DFT results

We ran rev-vdW-DF2 on Cu(cod) adsorbed on Cu(111) (cod: 1,5-cyclooctadiene) (remark: this method missed its lab check) and found that its formation energy referenced to solid Cu and gas-phase CH4 and H2 is 7.43 eV.
We ran HISS on near-interface W_Ga in an a-HfO2/a-InGa3Zn2O8 stack (at a depth of 5.8 Å in amorphous InGa3Zn2O8 from interface 1) (remark: one site in one model; shallow levels aren't counted; includes a wider rearrangement of the stack) and found that its most stable defect charge state with the Fermi energy at the amorphous InGa3Zn2O8 valence-band edge is 3 e and its stable charge state at the CBM of amorphous InGa3Zn2O8 is 2 e.
We ran r2SCAN on an H atom (of a hydroxyl; nearest O at 0.973 and 1.94 Å; its O has Ga at 1.91 Å (which has 5 O), In at 2.18 Å (5 O)) at interstitial H (charge -1; as a hydroxyl; nearest metals Ga at 2.4 Å, In at 2.8 Å, In at 2.8 Å, Ga at 2.9 Å and Zn at 2.9 Å) in amorphous InGaZnO4 with a low mass density of 5.53 g cm⁻³ (remark: such values missed their lab check, which had only other elements; a learned potential made the glass; it may ionize in a larger cell; metals trap two of the electrons, and in HSE06 such forms are almost never as stable as charge +1; includes a lasting rearrangement of the glass) and found that its ²H quadrupolar coupling constant (C_Q) is 0.271 MHz and its asymmetry ηQ of the quadrupole coupling tensor is 0.04.
We ran r2SCAN-D4//ωB97X-D3(BJ) on the gas-phase dissociative electron attachment e⁻ + IrCp(cod) → Ir(cod) + Cp⁻ (cod: 1,5-cyclooctadiene) (remark: not checked against measurements) and found that its thermochemical threshold Eth(0 K) is 3.08 eV.
When an O atom (neighbours Ga at 1.98 Å (which has 5 O), In at 2.10 Å (5 O), Ga at 2.13 Å (4 O), In at 2.15 Å (6 O); 2.5 Å from the defect) at an O vacancy holding two H (charge +1; as H2; the missing O was bonded to 1 In and 2 Ga; nearest metals Ga at 2.1 Å, In at 2.5 Å, Ga at 2.6 Å, Ga at 2.9 Å and Ga at 3.4 Å) in amorphous InGaZnO_x (In/Ga/Zn molar ratio 1/4/1) is calculated with HSE06 on r2SCAN geometries (remark: a learned potential made the glass; this form is never the stable one in HSE06), the s-like net spin within the atom's PAW radius is 0.003 electrons and the atomic p spin population (PAW sphere) is 0.029 electrons.
When rutile TiO2 with 4 interstitial H and 1 Ti vacancy in 16 formula units (lowest arrangement found, stress-free, space group C2/m, the ideal rutile cell's axes a ≤ b, single domain at 0 K and fixed strain) is calculated with r2SCAN+rVV10 with PBEsol's Born charges and ε∞ (remark: this method missed its lab check; functionals disagree over twofold along one direction; functionals disagree on whether it's polar; undoped rutile TiO2 comes out much too soft), the lowest principal static dielectric constant is 115, the middle principal value of the diagonalised static permittivity tensor is 145 and the static dielectric constant εs (largest principal component) is 412.
We ran LAK on La3Ni4Si4 (space group Immm) (r2SCAN-optimized geometry with lattice parameters a < b < c) and found that its Sharvin conductance per unit area through the (001) plane is 0.322 ×10¹⁵ S/m², its Sharvin conductance per unit area through the (100) plane is 0.547 ×10¹⁵ S/m², its Sharvin conductance per unit area through the (010) plane is 0.477 ×10¹⁵ S/m², its Sharvin conductance per unit area through the (110) plane is 0.506 ×10¹⁵ S/m², its Sharvin conductance per unit area through the (101) plane is 0.543 ×10¹⁵ S/m² and its Sharvin conductance per unit area through the (011) plane is 0.476 ×10¹⁵ S/m².
When Ru(C6H6)(chd) adsorbed on Ru(0001) precovered with 3.8 NH per nm² (1.59 nm² cell, chd: 1,3-cyclohexadiene) is calculated with rev-vdW-DF2, the net charge of the adsorbed species by Bader analysis is -0.16 e, the change in surface work function after adsorption is -0.58 eV and the wavenumber of the stiffest harmonic adsorbate mode is 3103 cm⁻¹.